Relaxed structures from a DFT study of SiH3N(CH3)2 adsorbed on Si-terminated C54-TiSi2(111) precovered with 5.9 I per nm²

They can include metastable forms and reference structures, such as a clean host or a free molecule. Learned potentials proposed many of the starting structures, and made any amorphous part.

A slab (I8Si48Ti24), relaxed in rev-vdW-DF2 with the first 30 atoms held:
80
Lattice="11.8869 0 0 -3.2621 11.4608 0 0 0 22.5" pbc="T T F"
Si 0.07 2.651 6
Si 6.014 2.651 6
Si 2.945 6.471 6
Si 8.889 6.471 6
Si -0.123 10.292 6
Si 5.82 10.292 6
Si 3.042 1.896 6.934
Si 8.986 1.896 6.934
Si -0.026 5.716 6.934
Si 5.917 5.716 6.934
Si 2.849 9.536 6.934
Si 8.792 9.536 6.934
Ti 5.072 0.384 7.256
Ti 11.016 0.384 7.256
Ti 2.004 4.204 7.256
Ti 7.947 4.204 7.256
Ti -1.065 8.024 7.256
Ti 4.879 8.024 7.256
Ti -0.968 3.448 8.19
Ti 4.975 3.448 8.19
Ti 1.907 7.269 8.19
Ti 7.85 7.269 8.19
Ti -1.162 11.089 8.19
Ti 4.782 11.089 8.19
Si 1.062 1.936 8.512
Si 7.005 1.936 8.512
Si 3.937 5.757 8.512
Si 9.88 5.757 8.512
Si 0.868 9.577 8.512
Si 6.812 9.577 8.512
Si 3.972 1.217 9.438
Si 9.904 1.225 9.431
Si -2.171 8.86 9.431
Si 3.782 8.876 9.432
Si 0.896 5.026 9.457
Si 6.847 5.044 9.456
Si 2.883 3.468 9.713
Si 8.862 3.469 9.716
Si -0.169 7.279 9.722
Si 5.753 7.313 9.732
Si 2.725 11.112 9.721
Si 8.625 11.121 9.717
Si 5.908 2.726 10.505
Si 2.824 6.504 10.466
Si 8.79 6.501 10.473
Si -0.215 10.344 10.48
Si -0.021 2.654 10.634
Si 5.754 10.317 10.643
Ti 2.04 1.153 11.115
Ti 7.906 1.157 11.102
Ti -1.094 4.954 11.112
Ti 4.855 4.999 11.098
Ti 1.795 8.78 11.11
Ti 7.792 8.779 11.115
Ti 7.847 4.253 11.94
Ti 4.99 0.436 11.962
Ti 10.908 0.387 11.988
Ti 1.871 4.16 11.978
Ti -1.132 8.06 11.954
Ti 4.81 8.116 12.004
Si 3.663 10.331 12.138
Si 9.784 2.665 12.155
Si -2.247 10.335 12.244
Si 3.906 2.722 12.251
Si 6.68 6.503 12.277
Si 0.72 6.452 12.353
Si 9.025 6.44 12.801
Si 3.048 6.451 12.787
Si 0.089 10.143 12.818
Si 6.257 2.464 12.858
Si -0.057 2.999 13.247
Si 5.689 10.747 13.241
I 5.916 7.576 14.65
I -2.999 11.286 14.621
I 3.108 3.783 14.685
I 7.384 3.686 14.835
I -0.248 7.357 14.751
I 1.332 11.254 14.834
I -0.67 3.435 15.695
I 5.127 11.258 15.685

A slab (I8Si48Ti24), relaxed in rev-vdW-DF2 with the first 30 atoms held:
80
Lattice="11.8869 0 0 -3.2621 11.4608 0 0 0 22.5" pbc="T T F"
Si 0.07 2.651 6
Si 6.014 2.651 6
Si 2.945 6.471 6
Si 8.889 6.471 6
Si -0.123 10.292 6
Si 5.82 10.292 6
Si 3.042 1.896 6.934
Si 8.986 1.896 6.934
Si -0.026 5.716 6.934
Si 5.917 5.716 6.934
Si 2.849 9.536 6.934
Si 8.792 9.536 6.934
Ti 5.072 0.384 7.256
Ti 11.016 0.384 7.256
Ti 2.004 4.204 7.256
Ti 7.947 4.204 7.256
Ti -1.065 8.024 7.256
Ti 4.879 8.024 7.256
Ti -0.968 3.448 8.19
Ti 4.975 3.448 8.19
Ti 1.907 7.269 8.19
Ti 7.85 7.269 8.19
Ti -1.162 11.089 8.19
Ti 4.782 11.089 8.19
Si 1.062 1.936 8.512
Si 7.005 1.936 8.512
Si 3.937 5.757 8.512
Si 9.88 5.757 8.512
Si 0.868 9.577 8.512
Si 6.812 9.577 8.512
Si 3.976 1.229 9.432
Si 9.922 1.212 9.441
Si 0.907 5.037 9.437
Si 6.837 5.041 9.427
Si -2.169 8.848 9.441
Si 3.77 8.855 9.445
Si 2.921 3.463 9.722
Si 8.82 3.476 9.709
Si -0.185 7.285 9.71
Si 5.8 7.283 9.726
Si 2.689 11.123 9.723
Si 8.667 11.09 9.725
Si -0.012 2.718 10.495
Si 2.845 6.55 10.507
Si -0.252 10.32 10.504
Si 5.729 10.345 10.498
Si 5.94 2.671 10.638
Si 8.799 6.469 10.635
Ti 1.979 1.139 11.095
Ti 7.974 1.154 11.092
Ti -1.028 4.979 11.104
Ti 4.841 4.965 11.096
Ti 1.799 8.821 11.105
Ti 7.731 8.774 11.112
Ti 5.021 0.437 12.011
Ti 10.951 0.407 11.968
Ti 1.917 4.233 11.966
Ti 7.845 4.201 11.976
Ti -1.196 7.979 11.973
Ti 4.788 8.062 11.962
Si 3.873 2.668 12.143
Si 9.849 2.691 12.205
Si 0.843 6.532 12.236
Si 6.723 6.47 12.155
Si -2.284 10.302 12.201
Si 3.713 10.345 12.222
Si 0.315 2.444 12.838
Si 6.071 10.102 12.848
Si 0.01 10.229 12.847
Si 3.193 6.254 12.855
Si 5.899 3.104 13.243
Si 8.762 6.841 13.244
I 9.153 3.754 14.576
I 2.956 11.445 14.623
I 0.057 7.602 14.685
I 4.297 7.498 14.832
I 1.547 3.524 14.851
I 7.238 11.294 14.872
I 5.368 3.634 15.691
I 8.165 7.344 15.684

A slab (I8Si48Ti24), relaxed in rev-vdW-DF2 with the first 30 atoms held:
80
Lattice="11.8869 0 0 -3.2621 11.4608 0 0 0 22.5" pbc="T T F"
Si 0.07 2.651 6
Si 6.014 2.651 6
Si 2.945 6.471 6
Si 8.889 6.471 6
Si -0.123 10.292 6
Si 5.82 10.292 6
Si 3.042 1.896 6.934
Si 8.986 1.896 6.934
Si -0.026 5.716 6.934
Si 5.917 5.716 6.934
Si 2.849 9.536 6.934
Si 8.792 9.536 6.934
Ti 5.072 0.384 7.256
Ti 11.016 0.384 7.256
Ti 2.004 4.204 7.256
Ti 7.947 4.204 7.256
Ti -1.065 8.024 7.256
Ti 4.879 8.024 7.256
Ti -0.968 3.448 8.19
Ti 4.975 3.448 8.19
Ti 1.907 7.269 8.19
Ti 7.85 7.269 8.19
Ti -1.162 11.089 8.19
Ti 4.782 11.089 8.19
Si 1.062 1.936 8.512
Si 7.005 1.936 8.512
Si 3.937 5.757 8.512
Si 9.88 5.757 8.512
Si 0.868 9.577 8.512
Si 6.812 9.577 8.512
Si 3.944 1.203 9.428
Si 9.923 1.228 9.438
Si -2.162 8.878 9.431
Si 3.783 8.861 9.418
Si 0.894 5.048 9.454
Si 6.859 5.037 9.455
Si 2.89 3.47 9.691
Si 8.862 3.473 9.716
Si -0.19 7.307 9.73
Si 5.775 7.283 9.729
Si 2.683 11.109 9.717
Si 8.66 11.119 9.734
Si 5.915 2.707 10.496
Si 2.866 6.514 10.509
Si 8.772 6.498 10.484
Si 5.73 10.366 10.498
Si -0.042 2.685 10.598
Si -0.184 10.317 10.658
Ti 1.984 1.153 11.105
Ti 7.923 1.168 11.094
Ti -1.086 4.981 11.127
Ti 4.881 4.971 11.095
Ti 1.863 8.774 11.063
Ti 7.741 8.793 11.109
Ti 4.965 0.322 12.015
Ti 10.902 0.484 11.977
Ti 1.897 4.158 11.955
Ti 7.828 4.236 11.952
Ti 4.776 7.998 11.979
Ti -1.081 8.145 12.028
Si 3.907 2.662 12.128
Si 9.796 2.729 12.146
Si -2.308 10.354 12.139
Si 0.829 6.497 12.222
Si 6.701 6.49 12.341
Si 3.726 10.304 12.273
Si 9.053 6.463 12.81
Si 6.071 10.058 12.832
Si 6.197 2.462 12.857
Si 3.136 6.287 12.897
Si 0.026 2.923 13.191
Si -0.328 10.822 13.254
I 0.045 7.618 14.634
I 3.105 4.236 14.731
I 2.763 10.984 14.708
I 5.796 7.415 14.777
I 7.034 11.403 14.808
I 7.479 3.589 14.852
I 2.289 0.064 15.616
I -0.552 3.443 15.643

A slab (I8Si48Ti24), relaxed in rev-vdW-DF2 with the first 30 atoms held:
80
Lattice="11.8869 0 0 -3.2621 11.4608 0 0 0 22.5" pbc="T T F"
Si 0.07 2.651 6
Si 6.014 2.651 6
Si 2.945 6.471 6
Si 8.889 6.471 6
Si -0.123 10.292 6
Si 5.82 10.292 6
Si 3.042 1.896 6.934
Si 8.986 1.896 6.934
Si -0.026 5.716 6.934
Si 5.917 5.716 6.934
Si 2.849 9.536 6.934
Si 8.792 9.536 6.934
Ti 5.072 0.384 7.256
Ti 11.016 0.384 7.256
Ti 2.004 4.204 7.256
Ti 7.947 4.204 7.256
Ti -1.065 8.024 7.256
Ti 4.879 8.024 7.256
Ti -0.968 3.448 8.19
Ti 4.975 3.448 8.19
Ti 1.907 7.269 8.19
Ti 7.85 7.269 8.19
Ti -1.162 11.089 8.19
Ti 4.782 11.089 8.19
Si 1.062 1.936 8.512
Si 7.005 1.936 8.512
Si 3.937 5.757 8.512
Si 9.88 5.757 8.512
Si 0.868 9.577 8.512
Si 6.812 9.577 8.512
Si 3.945 1.196 9.423
Si 9.911 1.209 9.434
Si 6.862 5.027 9.45
Si -2.168 8.871 9.433
Si 3.789 8.855 9.436
Si 0.899 5.028 9.462
Si 2.919 3.45 9.728
Si 8.86 3.466 9.742
Si -0.185 7.299 9.71
Si 5.797 7.27 9.716
Si 2.686 11.104 9.721
Si 8.668 11.111 9.733
Si -0.072 2.717 10.519
Si 5.886 2.689 10.509
Si 2.873 6.533 10.501
Si 5.718 10.357 10.51
Si 8.79 6.506 10.58
Si -0.202 10.307 10.659
Ti 1.971 1.159 11.116
Ti 7.941 1.177 11.117
Ti -1.093 4.995 11.139
Ti 4.859 4.962 11.088
Ti 1.857 8.789 11.086
Ti 7.732 8.785 11.111
Ti 4.948 0.331 12.002
Ti 10.897 0.438 11.978
Ti 1.951 4.223 11.98
Ti 7.865 4.257 11.991
Ti 4.8 8.033 11.967
Ti -1.142 8.064 11.968
Si 6.765 6.507 12.146
Si -2.295 10.315 12.149
Si 3.914 2.683 12.206
Si 9.849 2.757 12.221
Si 0.845 6.51 12.162
Si 3.714 10.326 12.268
Si 3.21 6.257 12.848
Si 6.213 2.443 12.862
Si 0.29 2.484 12.871
Si 6.066 10.056 12.861
Si 8.95 6.627 13.132
Si -0.316 10.786 13.271
I 0.288 7.746 14.502
I 2.817 11.114 14.708
I 1.382 3.727 14.885
I 7.262 3.679 14.874
I 4.509 7.286 14.864
I 7.125 11.279 14.871
I 8.538 7.107 15.638
I -0.917 11.271 15.709

A slab (C2H9I8NSi49Ti24), relaxed in rev-vdW-DF2 with the first 30 atoms held:
93
Lattice="11.8869 0 0 -3.2621 11.4608 0 0 0 27.5" pbc="T T F"
Si 0.07 2.651 6
Si 6.014 2.651 6
Si 2.945 6.471 6
Si 8.889 6.471 6
Si -0.123 10.292 6
Si 5.82 10.292 6
Si 3.042 1.896 6.934
Si 8.986 1.896 6.934
Si -0.026 5.716 6.934
Si 5.917 5.716 6.934
Si 2.849 9.536 6.934
Si 8.792 9.536 6.934
Ti 5.072 0.384 7.256
Ti 11.016 0.384 7.256
Ti 2.004 4.204 7.256
Ti 7.947 4.204 7.256
Ti -1.065 8.024 7.256
Ti 4.879 8.024 7.256
Ti -0.968 3.448 8.19
Ti 4.975 3.448 8.19
Ti 1.907 7.269 8.19
Ti 7.85 7.269 8.19
Ti -1.162 11.089 8.19
Ti 4.782 11.089 8.19
Si 1.062 1.936 8.512
Si 7.005 1.936 8.512
Si 3.937 5.757 8.512
Si 9.88 5.757 8.512
Si 0.868 9.577 8.512
Si 6.812 9.577 8.512
Si 3.974 1.228 9.432
Si 9.921 1.213 9.44
Si 0.907 5.037 9.437
Si 6.839 5.042 9.429
Si -2.174 8.85 9.439
Si 3.769 8.856 9.446
Si 2.921 3.461 9.721
Si 8.82 3.477 9.709
Si -0.19 7.287 9.714
Si 5.799 7.284 9.726
Si 2.689 11.123 9.719
Si 8.669 11.092 9.728
Si -0.011 2.714 10.493
Si 2.845 6.549 10.502
Si -0.249 10.308 10.513
Si 5.725 10.346 10.495
Si 5.938 2.673 10.635
Si 8.803 6.473 10.636
Ti 1.983 1.132 11.105
Ti 7.974 1.156 11.092
Ti -1.029 4.976 11.099
Ti 4.841 4.966 11.097
Ti 1.801 8.82 11.115
Ti 7.726 8.775 11.109
Ti 5.022 0.437 11.998
Ti 10.945 0.414 11.969
Ti 1.919 4.236 11.96
Ti 7.847 4.208 11.976
Ti -1.19 7.997 11.986
Ti 4.787 8.066 11.962
Si 3.868 2.668 12.148
Si 9.846 2.696 12.207
Si 0.836 6.528 12.235
Si 6.719 6.473 12.152
Si -2.302 10.302 12.197
Si 3.712 10.35 12.217
Si 0.312 2.455 12.835
Si 3.187 6.264 12.848
Si 6.066 10.113 12.845
Si -0.036 10.314 12.886
Si 5.904 3.09 13.23
Si 8.753 6.85 13.239
I 9.148 3.757 14.579
I 2.922 11.425 14.629
I 0.034 7.486 14.675
I 1.545 3.55 14.844
I 4.282 7.506 14.839
I 7.248 11.303 14.882
H -0.355 10.816 15.068
I 5.361 3.643 15.685
I 8.136 7.327 15.686
Si -0.797 10.894 16.541
H 1.889 0.797 16.72
H -1.795 9.803 16.714
H 1.927 9.167 17.453
H 5.566 0.286 17.65
N 0.451 10.688 17.706
H 0.265 8.589 17.771
H 4.113 1.291 17.877
C 0.994 9.375 18.015
C 4.568 0.324 18.13
H 1.226 9.305 19.092
H 4.722 0.284 19.224

A slab (C2H9I8NSi49Ti24), relaxed in rev-vdW-DF2 with the first 30 atoms held:
93
Lattice="11.8869 0 0 -3.2621 11.4608 0 0 0 27.5" pbc="T T F"
Si 0.07 2.651 6
Si 6.014 2.651 6
Si 2.945 6.471 6
Si 8.889 6.471 6
Si -0.123 10.292 6
Si 5.82 10.292 6
Si 3.042 1.896 6.934
Si 8.986 1.896 6.934
Si -0.026 5.716 6.934
Si 5.917 5.716 6.934
Si 2.849 9.536 6.934
Si 8.792 9.536 6.934
Ti 5.072 0.384 7.256
Ti 11.016 0.384 7.256
Ti 2.004 4.204 7.256
Ti 7.947 4.204 7.256
Ti -1.065 8.024 7.256
Ti 4.879 8.024 7.256
Ti -0.968 3.448 8.19
Ti 4.975 3.448 8.19
Ti 1.907 7.269 8.19
Ti 7.85 7.269 8.19
Ti -1.162 11.089 8.19
Ti 4.782 11.089 8.19
Si 1.062 1.936 8.512
Si 7.005 1.936 8.512
Si 3.937 5.757 8.512
Si 9.88 5.757 8.512
Si 0.868 9.577 8.512
Si 6.812 9.577 8.512
Si 3.962 1.215 9.446
Si 9.908 1.209 9.438
Si 0.905 5.047 9.432
Si 6.854 5.033 9.441
Si -2.16 8.856 9.438
Si 3.771 8.862 9.428
Si 2.882 3.482 9.717
Si 8.864 3.451 9.73
Si -0.146 7.281 9.722
Si 5.751 7.298 9.707
Si 2.731 11.103 9.725
Si 8.63 11.106 9.714
Si -0.056 2.667 10.513
Si 5.921 2.71 10.498
Si 8.807 6.532 10.493
Si -0.223 10.369 10.504
Si 2.868 6.494 10.635
Si 5.736 10.294 10.638
Ti 7.92 1.136 11.107
Ti 1.994 1.178 11.114
Ti -1.084 4.951 11.106
Ti 4.901 4.979 11.088
Ti 1.775 8.786 11.098
Ti 7.791 8.795 11.1
Ti 4.978 0.42 11.961
Ti 10.896 0.36 11.982
Ti 7.871 4.233 11.969
Ti 1.954 4.254 11.996
Ti -1.148 8.048 11.962
Ti 4.779 8.028 11.973
Si 3.909 2.706 12.208
Si 9.776 2.662 12.202
Si 0.806 6.487 12.152
Si 6.778 6.517 12.198
Si -2.232 10.342 12.239
Si 3.655 10.295 12.155
Si 6.263 2.449 12.844
Si 9.128 6.272 12.837
Si 0.157 2.673 12.887
Si 0.122 10.074 12.85
Si 2.843 6.912 13.235
Si 5.689 10.688 13.235
I 3.126 3.784 14.618
I 6.105 7.62 14.571
I -3.016 11.312 14.673
I 1.22 11.32 14.839
I 7.354 3.684 14.87
I -1.5 7.322 14.86
H -0.208 3.046 15.062
I 2.325 7.461 15.692
I 5.088 11.223 15.683
Si -0.386 3.481 16.53
H 0.323 4.785 16.649
H 10.029 3.587 16.74
H 2.165 1.497 17.472
N 0.243 2.395 17.705
H 2.162 3.267 17.717
H 11.741 0.297 17.755
H 10.314 1.349 17.939
C 1.664 2.331 18.004
C 11.379 1.249 18.191
H 1.817 2.18 19.087
H 11.473 1.171 19.289

A slab (C2H9I8NSi49Ti24), relaxed in rev-vdW-DF2 with the first 30 atoms held:
93
Lattice="11.8869 0 0 -3.2621 11.4608 0 0 0 27.5" pbc="T T F"
Si 0.07 2.651 6
Si 6.014 2.651 6
Si 2.945 6.471 6
Si 8.889 6.471 6
Si -0.123 10.292 6
Si 5.82 10.292 6
Si 3.042 1.896 6.934
Si 8.986 1.896 6.934
Si -0.026 5.716 6.934
Si 5.917 5.716 6.934
Si 2.849 9.536 6.934
Si 8.792 9.536 6.934
Ti 5.072 0.384 7.256
Ti 11.016 0.384 7.256
Ti 2.004 4.204 7.256
Ti 7.947 4.204 7.256
Ti -1.065 8.024 7.256
Ti 4.879 8.024 7.256
Ti -0.968 3.448 8.19
Ti 4.975 3.448 8.19
Ti 1.907 7.269 8.19
Ti 7.85 7.269 8.19
Ti -1.162 11.089 8.19
Ti 4.782 11.089 8.19
Si 1.062 1.936 8.512
Si 7.005 1.936 8.512
Si 3.937 5.757 8.512
Si 9.88 5.757 8.512
Si 0.868 9.577 8.512
Si 6.812 9.577 8.512
Si 3.97 1.214 9.424
Si 9.918 1.222 9.448
Si 0.923 5.049 9.432
Si 6.827 5.034 9.428
Si 3.772 8.846 9.424
Si -2.177 8.87 9.41
Si 2.93 3.466 9.732
Si 8.818 3.487 9.689
Si -0.189 7.301 9.705
Si 5.791 7.282 9.695
Si 2.683 11.108 9.713
Si 8.675 11.112 9.719
Si 0.044 2.771 10.531
Si 5.737 10.358 10.486
Si 5.911 2.657 10.585
Si 2.885 6.504 10.594
Si 8.825 6.505 10.595
Si -0.201 10.294 10.633
Ti 2.003 1.137 11.081
Ti 7.939 1.161 11.125
Ti 4.852 4.919 11.136
Ti -1.038 5.012 11.056
Ti 1.831 8.773 11.081
Ti 7.756 8.79 11.085
Ti 4.972 0.357 11.99
Ti 10.896 0.413 11.962
Ti 1.924 4.232 11.982
Ti 7.894 4.218 11.961
Si 6.738 6.443 12.041
Ti -1.204 8.028 11.992
Ti 4.834 8.008 11.957
Si 9.915 2.719 12.068
Si -2.294 10.32 12.119
Si 3.88 2.652 12.18
Si 0.855 6.552 12.194
Si 3.688 10.289 12.238
Si 6.038 10.079 12.812
Si 0.408 2.292 12.86
Si 6.047 2.803 13.141
Si 3.09 6.38 13.147
Si 8.767 6.764 13.207
Si -0.28 10.722 13.215
H 4.238 7.578 13.597
Si 6.042 7.42 14.344
I 9.327 3.893 14.5
H 8.553 9.348 14.488
I 2.71 10.842 14.639
I -0.374 7.38 14.659
I 9.966 0.219 14.797
I 1.391 3.634 14.783
H 5.706 6.037 14.781
N 7.906 7.355 14.894
C 8.403 8.68 15.344
H 5.628 8.404 15.399
I -0.936 11.307 15.645
I 5.564 3.109 15.666
I 2.982 6.576 15.821
H 7.48 5.5 15.896
H 9.358 8.564 15.867
H 7.672 9.127 16.031
C 7.915 6.481 16.109
H 8.949 6.373 16.468
H 7.312 6.968 16.894

A slab (C2H9I8NSi49Ti24), relaxed in rev-vdW-DF2 with the first 30 atoms held:
93
Lattice="11.8869 0 0 -3.2621 11.4608 0 0 0 27.5" pbc="T T F"
Si 0.07 2.651 6
Si 6.014 2.651 6
Si 2.945 6.471 6
Si 8.889 6.471 6
Si -0.123 10.292 6
Si 5.82 10.292 6
Si 3.042 1.896 6.934
Si 8.986 1.896 6.934
Si -0.026 5.716 6.934
Si 5.917 5.716 6.934
Si 2.849 9.536 6.934
Si 8.792 9.536 6.934
Ti 5.072 0.384 7.256
Ti 11.016 0.384 7.256
Ti 2.004 4.204 7.256
Ti 7.947 4.204 7.256
Ti -1.065 8.024 7.256
Ti 4.879 8.024 7.256
Ti -0.968 3.448 8.19
Ti 4.975 3.448 8.19
Ti 1.907 7.269 8.19
Ti 7.85 7.269 8.19
Ti -1.162 11.089 8.19
Ti 4.782 11.089 8.19
Si 1.062 1.936 8.512
Si 7.005 1.936 8.512
Si 3.937 5.757 8.512
Si 9.88 5.757 8.512
Si 0.868 9.577 8.512
Si 6.812 9.577 8.512
Si 3.974 1.228 9.432
Si 9.921 1.212 9.441
Si 0.907 5.037 9.437
Si 6.838 5.042 9.428
Si -2.174 8.85 9.439
Si 3.769 8.856 9.446
Si 2.921 3.461 9.721
Si 8.82 3.477 9.709
Si -0.19 7.288 9.714
Si 5.798 7.284 9.726
Si 2.689 11.123 9.72
Si 8.669 11.092 9.728
Si -0.011 2.714 10.492
Si 2.845 6.55 10.503
Si -0.249 10.308 10.513
Si 5.724 10.345 10.495
Si 5.938 2.673 10.635
Si 8.802 6.474 10.636
Ti 1.983 1.132 11.104
Ti 7.974 1.155 11.092
Ti -1.029 4.976 11.1
Ti 4.841 4.965 11.097
Ti 1.801 8.82 11.115
Ti 7.725 8.775 11.109
Ti 5.021 0.438 11.999
Ti 10.944 0.413 11.969
Ti 1.919 4.236 11.96
Ti 7.847 4.207 11.976
Ti -1.19 7.997 11.986
Ti 4.787 8.066 11.962
Si 3.868 2.668 12.148
Si 9.846 2.696 12.206
Si 0.836 6.528 12.236
Si 6.719 6.473 12.152
Si -2.302 10.302 12.197
Si 3.712 10.351 12.219
Si 0.312 2.454 12.834
Si 3.188 6.262 12.849
Si 6.065 10.112 12.845
Si -0.038 10.315 12.886
Si 5.904 3.089 13.23
Si 8.754 6.847 13.238
I 9.147 3.754 14.579
I 2.917 11.42 14.632
I 0.036 7.487 14.675
I 1.544 3.549 14.843
I 4.281 7.506 14.839
I 7.246 11.302 14.882
H -0.368 10.826 15.068
I 5.361 3.645 15.683
I 8.136 7.325 15.684
Si -0.817 10.898 16.54
H 1.848 0.792 16.72
H -1.799 9.792 16.708
H 1.934 9.216 17.439
H 5.529 0.338 17.644
N 0.432 10.709 17.708
H 0.283 8.607 17.759
H 4.061 1.317 17.888
C 0.999 9.403 18.006
C 4.533 0.356 18.132
H 1.236 9.329 19.082
H 4.696 0.313 19.224

A slab (C2H9I8NSi49Ti24), relaxed in rev-vdW-DF2 with the first 30 atoms held:
93
Lattice="11.8869 0 0 -3.2621 11.4608 0 0 0 27.5" pbc="T T F"
Si 0.07 2.651 6
Si 6.014 2.651 6
Si 2.945 6.471 6
Si 8.889 6.471 6
Si -0.123 10.292 6
Si 5.82 10.292 6
Si 3.042 1.896 6.934
Si 8.986 1.896 6.934
Si -0.026 5.716 6.934
Si 5.917 5.716 6.934
Si 2.849 9.536 6.934
Si 8.792 9.536 6.934
Ti 5.072 0.384 7.256
Ti 11.016 0.384 7.256
Ti 2.004 4.204 7.256
Ti 7.947 4.204 7.256
Ti -1.065 8.024 7.256
Ti 4.879 8.024 7.256
Ti -0.968 3.448 8.19
Ti 4.975 3.448 8.19
Ti 1.907 7.269 8.19
Ti 7.85 7.269 8.19
Ti -1.162 11.089 8.19
Ti 4.782 11.089 8.19
Si 1.062 1.936 8.512
Si 7.005 1.936 8.512
Si 3.937 5.757 8.512
Si 9.88 5.757 8.512
Si 0.868 9.577 8.512
Si 6.812 9.577 8.512
Si 3.943 1.211 9.417
Si 9.915 1.236 9.432
Si 0.883 5.035 9.443
Si 6.865 5.048 9.438
Si -2.182 8.851 9.43
Si 3.786 8.862 9.417
Si 2.897 3.47 9.702
Si 8.867 3.477 9.744
Si -0.19 7.294 9.727
Si 5.791 7.292 9.725
Si 2.686 11.123 9.69
Si 8.651 11.115 9.69
Si 5.928 2.736 10.524
Si 2.885 6.55 10.506
Si -0.009 2.666 10.599
Si 8.802 6.483 10.601
Si -0.185 10.308 10.607
Si 5.757 10.337 10.577
Ti 1.821 8.774 11.031
Ti 2.04 1.133 11.127
Ti 7.925 1.149 11.109
Ti 4.874 5 11.06
Ti 7.716 8.751 11.105
Ti -1.051 4.951 11.161
Ti 10.947 0.447 11.944
Ti 4.904 0.326 11.984
Ti 1.937 4.151 11.986
Ti 7.822 4.263 11.984
Ti -1.091 8.065 12.028
Ti 4.8 8.087 11.998
Si -2.322 10.289 11.999
Si 3.977 2.693 12.139
Si 3.685 10.338 12.056
Si 9.77 2.698 12.159
Si 0.92 6.503 12.189
Si 6.752 6.534 12.176
Si 6.278 2.309 12.863
Si 3.253 6.198 12.872
Si 5.81 10.48 13.105
Si -0.009 2.913 13.179
Si 8.925 6.639 13.156
Si -0.288 10.478 13.242
H 10.434 0.013 13.595
Si -3.084 11.098 14.319
H 2.337 1.612 14.352
I 0.175 7.324 14.63
H 8.395 9.718 14.704
I 2.122 10.837 14.677
I 7.217 3.626 14.823
I 2.987 4.195 14.808
I 4.43 7.649 14.796
N -1.24 11.058 14.872
C 2.394 0.982 15.246
H 11.657 0.595 15.389
H 3.417 1.017 15.643
I -0.749 3.442 15.595
I 8.392 6.92 15.706
I 5.524 10.995 15.694
H -1.544 9.203 15.894
H 1.694 1.37 16.001
C -1.197 10.22 16.105
H -0.172 10.196 16.501
H -1.864 10.672 16.858

A slab (C2H9I8NSi49Ti24), relaxed in rev-vdW-DF2 with the first 30 atoms held:
93
Lattice="11.8869 0 0 -3.2621 11.4608 0 0 0 27.5" pbc="T T F"
Si 0.07 2.651 6
Si 6.014 2.651 6
Si 2.945 6.471 6
Si 8.889 6.471 6
Si -0.123 10.292 6
Si 5.82 10.292 6
Si 3.042 1.896 6.934
Si 8.986 1.896 6.934
Si -0.026 5.716 6.934
Si 5.917 5.716 6.934
Si 2.849 9.536 6.934
Si 8.792 9.536 6.934
Ti 5.072 0.384 7.256
Ti 11.016 0.384 7.256
Ti 2.004 4.204 7.256
Ti 7.947 4.204 7.256
Ti -1.065 8.024 7.256
Ti 4.879 8.024 7.256
Ti -0.968 3.448 8.19
Ti 4.975 3.448 8.19
Ti 1.907 7.269 8.19
Ti 7.85 7.269 8.19
Ti -1.162 11.089 8.19
Ti 4.782 11.089 8.19
Si 1.062 1.936 8.512
Si 7.005 1.936 8.512
Si 3.937 5.757 8.512
Si 9.88 5.757 8.512
Si 0.868 9.577 8.512
Si 6.812 9.577 8.512
Si 3.977 1.216 9.437
Si 9.906 1.219 9.426
Si 0.899 5.027 9.439
Si 6.841 5.036 9.444
Si -2.156 8.852 9.442
Si 3.782 8.869 9.431
Si 2.882 3.464 9.707
Si 8.87 3.462 9.725
Si -0.149 7.269 9.732
Si 5.756 7.302 9.719
Si 2.729 11.102 9.724
Si 8.626 11.116 9.707
Si 5.918 2.732 10.506
Si 2.813 6.495 10.501
Si 8.803 6.532 10.502
Si -0.201 10.362 10.499
Si -0.022 2.648 10.635
Si 5.742 10.311 10.637
Ti 7.912 1.143 11.098
Ti 2.037 1.161 11.096
Ti -1.085 4.954 11.112
Ti 4.868 5 11.097
Ti 1.787 8.777 11.1
Ti 7.777 8.799 11.085
Ti 4.982 0.413 11.966
Ti 10.913 0.38 11.975
Ti 1.875 4.162 11.969
Ti 7.855 4.236 11.96
Ti -1.134 8.045 11.977
Ti 4.832 8.079 12.005
Si 3.913 2.712 12.226
Si 9.796 2.651 12.159
Si 0.781 6.48 12.216
Si 6.785 6.519 12.21
Si -2.228 10.334 12.201
Si 3.674 10.307 12.152
Si 9.148 6.255 12.849
Si 3.078 6.421 12.84
Si 0.13 10.073 12.842
Si 6.266 2.427 12.853
Si -0.05 3.025 13.241
Si 5.708 10.733 13.24
I 6.044 7.608 14.6
I -2.933 11.408 14.575
I 3.158 3.768 14.658
I 7.366 3.674 14.836
I 1.287 11.248 14.846
I -1.673 7.496 14.875
H 1.457 6.43 15.632
H 2.929 8.406 15.567
I -0.638 3.551 15.688
I 5.16 11.257 15.696
Si 2.169 7.465 16.441
H 1.114 8.271 17.159
N 3.302 6.65 17.455
H 4.62 8.295 17.539
H 2.132 4.902 17.61
C 2.936 5.426 18.149
C 4.373 7.386 18.108
H 3.804 4.745 18.211
H 5.286 6.764 18.167
H 4.108 7.689 19.141
H 2.587 5.616 19.185
